Computed values

ordered PdPtSi0.5Ge0.5 (Imma)
functional: LDA
remark: doubtful: it includes the strain energy of another functional's geometry
energy of mixing from PdPtGe and PdPtSi in the P4/nmm structure: 3.592 meV/atom